Q: What does r2SCAN+rVV10 give for the band of the symmetric C-H stretch of CH3 bonded to Si (3 modes per cell) at the reacting site before the step O-SiMe3* + MgCp2 → O-Mg(C5H5)* + Si(C5H5)Me3 (earlier: SiMe3(NMe2) binds at O-H and loses NMe2 as HNMe2) on SiO2(101) (α-cristobalite, 4.9 single silanols/nm²) (cell covering 1.6 square nanometres)?
A: The mean length of the stretching bonds is 1.095 Å and the Cartesian force constant between the bond's two atoms (along the bond) is 30.0 eV/Å².